crystal & system & functional & Ga-O Wiberg bond order (bond to the leaving group) & Ga-Cl Wiberg bond order (new bond) \\
\hline
intermediate in the aqueous cleavage of the Ga-O bond of Ga(OH)2(H2O)-OZn(OH)(H2O)2 (a cluster model of an oxide of In, Ga, Zn or Sn, such as IGZO or ITO) by HCl & 3 further explicit waters, etchant at 1 mol/L, its parts already together, a path on which the metal first binds the new group; at this point: with the bond whole and a new group other than water on the metal & ωB97M-V/SMD//B3LYP-D4 & 0.47 & 0.45 \\